First-principles data

[r²SCAN+rVV10] P42/nmc-phase Hf0.5Zr0.5O2 (tetragonal), film constrained in plane to the (001) net of the polar phase, biaxially strained by -2%, own lowest-energy orientation, alloy modeled by one Hf16Zr16O64 SQS: effective coordination number of Hf = 6.5, mean bond length of Hf = 2.134 Å, effective coordination number of Zr = 6.6, mean bond length of Zr = 2.147 Å, effective coordination number of O = 3.3, mean bond length of O = 2.141 Å
[r²SCAN+rVV10] tetragonal (P42/nmc) HfO2, clamped to the polar phase's (101) plane at +2% biaxial strain, in its own lowest orientation (remark: the tetragonal cell is distorted, and is tetragonal only on average): effective coordination number of Hf = 6.4, mean bond length of Hf = 2.127 Å, effective coordination number of O = 3.3, mean bond length of O = 2.132 Å